Simulation summary

crystal; symmetry; system; experimental value; functional; theoretical bandgap [eV]
monoclinic ruthenium tetraphosphide; C2/c, monoclinic; -; RuP4 (r, CdP4 type, P21/c): band gap = 0.38 eV (powder, 300 to 500 K, thermal gap, twice the resistivity activation energy, resistivity vs temperature); HSE06 hybrid DFT; 1.58
hexagonal U3Co13B2; P6/mmm, hexagonal; -; -; r2SCAN meta-GGA; 0.00
hexagonal cesium antimonide; P63/mmc, hexagonal; -; Cs3Sb (cubic): band gap = 1.6 eV; HSE06+D3; 0.16
orthorhombic HgBF4; Pmm2, orthorhombic; -; -; r2SCAN meta-GGA; 3.06
monoclinic CeZrAs4; P21/m, monoclinic; -; -; r2SCAN meta-GGA; 0.00
tetragonal LiZn2InSe4; I-4, tetragonal; -; -; r2SCAN meta-GGA; 1.76
orthorhombic RbAgBr2; Cmcm, orthorhombic; -; -; r2SCAN+rVV10; 2.32
KPF6; Cmc21; start: r²SCAN; -; GW (G0W0@r2SCAN); 13.26